Computed values

Task: estimate the DFT-r2SCAN result for an Al(Ge) center in LaAu₃Ge (space group P1) (1 of 7 replaced) (remark: doubtful: it includes the strain energy of another functional's geometry).
Answer: substitution energy -0.38 eV

Task: estimate the DFT-PBEsol result for Cu on the B site in cubic boron monophosphide (1 out of 27).
Answer: substitution energy 3.03 eV